* antiparallel bilayer of GaSe with its upper layer shifted 1/6 of the cell's long diagonal from AbbA AccA stacking, sites lettered from the bottom, anions in capitals, AbbA BaaB is at 1/3: r²SCAN+rVV10 (remark: not checked against measurements) energy relative to AbbA BaaB stacking 41.34 meV per unit cell, interlayer distance between facing atomic planes 3.678 Å
* antiparallel bilayer of GaSe-type AlTe on InSe in AbbA CbbC stacking, stacking sequence read from the bottom up, capital letters denote anions, lattice-matched by strain: DFT-LDA (remark: not checked against measurements) energy relative to AbbA BaaB stacking -3.60 meV per unit cell, interlayer distance between facing atomic planes 3.038 Å, electrostatic potential step Δφ across the slab (vacuum above minus below) 190.9 mV, interlayer shear mode frequency in the rigid-layer approximation 15.5 cm-1, layer-breathing phonon frequency with the layers treated as rigid 23.6 cm-1